Computed values

When orthorhombic La4Te3SeCl4 (Fmm2, no. 42) is calculated with DFT (r2SCAN) (remark: doubtful: it includes the strain energy of another functional's geometry), the ΔH_mix relative to LaSeCl (Pmmn) and LaTeCl (Pmmn) is 9.041 meV atom⁻¹. When La2TeSeCl2 (Pmm2) is calculated with r2SCAN+D3(BJ) (remark: doubtful: the cell and its end members may not have kept one structure), the ΔH_mix relative to LaSeCl (Pmmn) and LaTeCl (Pmmn) is 37.52 meV atom⁻¹.